crystal; symmetry; case; functional; remark; result
Ni2InSn2; #59; -; TM; doubtful; density of states N(E) averaged over approximately E_F ± 0.2 eV 0.341 states/eV per atom
HfMoN; #129; selenium-on-nitrogen substitution (Se_N), substitution level 1/8; r2SCAN meta-GGA; -; "lattice constant a 3.237 Å; c-axis length 7.906 Å; mean dopant–neighbour distance over the 6 closest atoms 2.475 Å; volumetric strain based on volume per atom 5.103 %"